Neutral Va_N (next to 3 Si) in ordered Ge1.5Si1.5N4 in P-6 (28-site supercell) was studied in LDA, where its largest local magnetic moment (spin contribution) equals 0.243 μ_B.
A neutral C interstitial in Mo2CB in R-3m (28-atom cell) was studied in LDA, where its DOS near EF (about ±0.4 eV) equals 0.507 states/eV per atom.
Within r2SCAN, ordered GaP0.75As0.25 in Cm is found to have an εs of 11.9.
Br_Se (site 3 of 3) in TiMo3Se3Te5 in P3m1 (1-in-9 replacement) was studied in rev-vdW-DF2, where its lattice constant a equals 3.492 angstrom, its c equals 27.04 angstrom, its average nearest-neighbor distance at the 3-coordinate dopant site equals 2.652 angstrom and its lattice volume change on a per-atom basis equals 0.183 %.
Ga_Al in IrCuAl4 in I422 (1-in-16 replacement) was studied in r2SCAN, where its energy of substitution equals 0.38 eV.
Within PBEsol, the (110) K2Zn6O7 surface in P4_2/mnm (7.7 Å slab) is found to have a calculated band gap of 0.00 eV.
Within vdW-DF-C09, neutral H_i in TiNb2MoN4 in P2/m (32-atom cell, μi = μi(pure element)) (remark: doubtful: it includes the strain energy of another functional's geometry) is found to have a formation energy of 1.29 eV.
The (11-20) surface of Na2PtC2 in P-3m1 (6.8 Å film) was studied in LDA (remark: doubtful: it includes the strain energy of another functional's geometry), where its γ_surf equals 0.53 J/m^2.
Within PBEsol, Pb2GeSi9C12 in P3m1 is found to have a volume of 11.6 Å^3/atom.
the (11-20) ordered Mg0.5Cd0.25Zn0.25O surface in P3m1 (8.2 Å slab) was studied in PBE (remark: doubtful: it includes the strain energy of another functional's geometry), where its γ_surf equals 1.13 J/m^2.
Within PBE, Se_S in S in P3_121 (1-in-27 replacement) is found to have a calculated width of the largest electronic gap close to EF of 2.412 eV and a calculated E_gap (HOMO-LUMO) of 2.412 eV. Experiment gives undoped S (orthorhombic, Fddd) a band gap of 2.6 eV.
Within optB88-vdW, a sheet of BN in Fmm2 (3 layers) is found to have an E_vac − E_VBM of 5.99 eV.
F_O in SnO in Pmn2_1 (25% F-doped, under -0.5% (010) epitaxial strain) was studied in PBE+D3(BJ), where its lattice constant a equals 3.334 angstrom, its lattice constant b equals 5.678 angstrom, its c equals 3.848 angstrom, its average nearest-neighbor distance at the 3-coordinate dopant site equals 2.422 angstrom and its lattice volume change on a per-atom basis equals -1.040 %.
A neutral Ge vacancy (6-fold site) in gamma-Ge3N4 in Fd-3m (28-atom cell, Ge-rich) was studied in LDA (remark: doubtful: it includes the strain energy of another functional's geometry), where its formation energy equals 7.94 eV.
Within PW91, InGa2P3 in Cm (-3.6% biaxial strain in the (11-20) plane ({110} of the parent cubic lattice)) is found to have a calculated width of the largest electronic gap close to EF of 0.785 eV and a calculated E_gap (HOMO-LUMO) of 0.785 eV.
Neutral Va_In in InGaO3 in R-3 (40-site supercell) was studied in PBE, where its total spin magnetic moment of the cell equals 3 μ_B and its largest local magnetic moment (spin contribution) equals 0.435 μ_B.